Simulation summary

Li17Zr9N17 (Cm)
functional: DFT-r2SCAN
bulk modulus: 132 GPa

Ti2BN (Cmcm), (010) surface, slab: large
functional: RPBE
adsorption energy of H by RPBE: 0.60 eV